| formula | symmetry | system | theory | density of states within about 0.2 eV of the Fermi level [states/eV per atom] |
|---|---|---|---|---|
| trigonal Hf1 N3 Zr2 | P$\bar{3}$m1, no. 164 | - | vdW-DF-cx | 0.293 |
| orthorhombic SrRuO$_3$ | - | (001) slab, 5.5 Å film | DFT-PBEsol | 0.845 |